We ran binary-encounter-Bethe (BEB) theory on Hartree-Fock orbitals with an ωB97M-V threshold on gaseous Mn(MeCp)(CO)3 (name: tricarbonyl(methylcyclopentadienyl)manganese) (remark: not checked against measurements; its ionization threshold is unsure; Hartree-Fock's electronic state may differ from DFT's) and found that its electron-impact ionization rate constant (Maxwellian EEDF, Te = 2 eV) is 9.3e-16 m³/s, its electron-impact ionization rate constant (Maxwellian EEDF, Te = 3 eV) is 5.4e-15 m³/s, its electron-impact ionization rate constant (Maxwellian EEDF, Te = 5 eV) is 2.9e-14 m³/s and its electron-impact ionization rate constant (Maxwellian EEDF, Te = 10 eV) is 1.5e-13 m³/s.

When polar Pca2₁ ZrO2 containing Sr on 3.12% of cation sites together with compensating O-site vacancies on 1.56% of O sites (coherent with the (001) plane of the polar phase at 0% biaxial strain, in its own most stable orientation, one SQS supercell (Zr31SrO63)) is calculated with LDA (remark: not checked against measurements), the shortest pseudocubic lattice parameter is 5.021 angstrom, the intermediate pseudocubic lattice constant is 5.054 angstrom and the largest of the three pseudocubic cell lengths is 5.222 angstrom.

When zinc-blende ZnSe (relaxation time approximation (RTA), T = 300 K) is calculated with HSE06 (partly with r²SCAN force constants) + Boltzmann transport (3- and 4-phonon and isotope scattering), the MFP below which phonons contribute 10% of the lattice thermal conductivity is 14 nm, the MFP below which phonons contribute 50% of the lattice thermal conductivity is 96 nm and the MFP below which phonons contribute 90% of the lattice thermal conductivity is 1300 nm.

We ran B2GP-PLYP-D3(BJ)//ωB97X-D3(BJ) on gaseous WPhF5 (name: pentafluoro(phenyl)tungsten) (remark: not checked against measurements) and found that its VIE is 9.80 eV, its adiabatic IE with rearrangement upon ionization is 9.38 eV, its vertical electron affinity is 2.50 eV, its AEA is 3.01 eV and its E(neutral) − E(anion) at the anion's equilibrium geometry is 3.43 eV.

When the reaction HiPr-amd* → iPr-amd* + H* on Cu(111) (HiPr-amd: N,N'-diisopropylacetamidine, iPr-amd: N,N'-diisopropylacetamidinate) is calculated with harmonic transition-state theory on rev-vdW-DF2 (remark: this method missed its lab check on barriers), the log10 k_fwd (s⁻¹) at 200 °C is 4.5, the log10 k_fwd (s⁻¹) at 300 °C is 5.9, the log10 k_fwd (s⁻¹) at 400 °C is 7.0, the log₁₀(k_−1/s⁻¹), reverse step, per site with θ = 1 for each reacting adsorbate, T = 300 °C is 7.0 and the log₁₀ of the surface reaction probability per collision from the gas phase at 300 °C is -3.5.

When an adlayer of cod on Si-terminated PtSi(011) (axes b < a < c) (1.58 nm² cell, cod: 1,5-cyclooctadiene) is calculated with RPBE//rev-vdW-DF2 (remark: not checked against measurements; lies above a mixture of thinner and denser layers in rev-vdW-DF2), the average binding energy per adsorbate at 1.3 per nm², with negative meaning bound is -0.91 eV.

We ran DD-r²SCAN on the (O_i + H_i) complex in IGZO (P2/m) (ordered-cation model, N↑ − N↓ equivalent to 1 μB at q = +2 and 0 μB at q = +1, q = +1 not in its lowest-energy configuration but a metastable one) (remark: the pair isn't bound at some charges; from an extrapolated curve; such values missed their lab check) and found that its E(q = +2, Req of q = +1) − E(q = +2, Req of q = +2) is 1.38 eV.

We ran rev-vdW-DF2 on CH3C overlayer on CoAl(110) with both Al and Co exposed (supercell area of 0.91 nm²) (remark: not checked against measurements) and found that its mean energy of formation per adsorbate from CH4(g) and H2(g) at 1.1 per nm² is 1.17 eV, its mean energy of formation per adsorbate from CH4(g) and H2(g) at 2.2 per nm² is 1.18 eV, its mean energy of formation per adsorbate from CH4(g) and H2(g) at 3.3 per nm² is 1.18 eV and its mean energy of formation per adsorbate from CH4(g) and H2(g) at 4.4 per nm² is 1.18 eV.

When MoF4* dissociation to MoF3* + F* at the (321) surface of molybdenum is calculated with r²SCAN+rVV10//rev-vdW-DF2 (remark: this method puts whole depositions too far uphill), the reaction energy at infinite separation of the adsorbed species is -0.74 eV.

We ran RPBE on rescaled r²SCAN geometries on a freestanding 0.96-nm-thick (100)-oriented thin film of iridium (Fm-3m) (5-layer slab at 300 K, current in the [001] direction) (remark: not checked against measurements) and found that its width-normalized ballistic conductance is 21.5 G₀/nm, its ballistic conductance normalised to cross-sectional area is 1.71 ×10¹⁵ S/m², its (G_bal/A)/(G_bal/A)_bulk is 0.852 and its σ/σ_bulk (same constant τ) is 0.706.

When the seventh transition state in the aqueous cleavage of the Si-N bond of Si(NH2)3-NHSi(NH2)3 (a cluster model of silicon nitride) by HF with H3O⁺ (3 further explicit waters, etchant at 1 mol/L, its parts already together, associative path; at this point: H transfer) is calculated with B3LYP-D4/C-PCM, the internuclear distance of the scissile Si–N bond to the leaving group is 1.954 angstrom and the abs(ν_imag) is 987 cm⁻¹.

We ran r²SCAN+rVV10 on a free-standing (010) slab of monoclinic (P21/c) Hf0.5Zr0.5O2 with 6 cation layers (alternating planes of hafnium and zirconium, subjected to a biaxial strain of +1.5%, pristine surfaces) (remark: not checked against measurements) and found that its layer-averaged cation Bader charge (cation layer 1 from the surface, mean of top and bottom) is 2.62 e, its layer-averaged cation Bader charge (cation layer 2 from the surface, mean of top and bottom) is 2.65 e and its layer-averaged cation Bader charge (cation layer 3 from the surface, mean of top and bottom) is 2.67 e.